DFT results

indium gallium oxide (amorphous, 1 In per 5 Ga), O atom (bonded to 1 In and 2 Ga; 3.03 Å from the defect) at an O vacancy (charge 0; the missing O was bonded to 1 In and 2 Ga; nearest metals In at 1.4 Å, Ga at 1.5 Å, Ga at 2.5 Å, In at 3.4 Å and Ga at 3.6 Å) | r2SCAN (remark: such values missed their lab check; a learned potential made the glass) | electric quadrupole coupling constant C_Q of the O-17 nucleus 5.96 MHz | EFG asymmetry parameter η 0.48
gallium zinc oxide (amorphous, 1 Ga per 1 Zn), O atom (bonded to 1 Ga and 2 Zn; to 2 Ga and 2 Zn without the defect; 3.39 Å from the defect) at an O vacancy (charge +2; the missing O was bonded to 2 Ga and 1 Zn; nearest metals Ga at 2.0 Å, Ga at 2.4 Å, Zn at 2.7 Å, Ga at 3.5 Å and Ga at 3.7 Å) | r2SCAN (remark: such values missed their lab check; a learned potential made the glass) | electric quadrupole coupling constant C_Q of the O-17 nucleus -4.88 MHz | EFG asymmetry parameter η 0.36
amorphous In-Ga-Zn oxide (In:Ga:Zn = 3:2:1), O atom (bonded to 2 In and 2 Ga; 3.71 Å from the defect) at an O vacancy holding two H (charge 0; as two H on metals; the missing O was bonded to 2 In and 1 Ga; nearest metals Ga at 2.0 Å, In at 2.0 Å, In at 2.2 Å, Ga at 3.2 Å and Ga at 3.4 Å) | LAK on r²SCAN geometries (remark: such values missed their lab check; a learned potential made the glass) | electric quadrupole coupling constant C_Q of the O-17 nucleus -1.99 MHz
amorphous In-Ga-Zn oxide (In:Ga:Zn = 10:1:1), O atom (bonded to 2 In and 1 Ga; 3.57 Å from the defect) at interstitial H (charge +1; as a hydroxyl; nearest metals In at 2.5 Å, In at 2.6 Å, In at 2.6 Å, In at 2.7 Å and In at 3.2 Å) | LAK on r²SCAN geometries (remark: such values missed their lab check; a learned potential made the glass) | electric quadrupole coupling constant C_Q of the O-17 nucleus 3.36 MHz